Computed values

[GGA-PBEsol] α-cristobalite SiO2(101) with 4.9 single silanols per nm², band of the Si-O stretch of OH bonded to Hf and Si (one mode per cell) at the reacting site before the step O-HfBr3* + H2O → O-HfBr2(OH)* + HBr (earlier: HfBr4 binds at O-H and loses Br as HBr), 1.6 nm² cell: mean length of the bonds involved in the stretch = 1.687 angstrom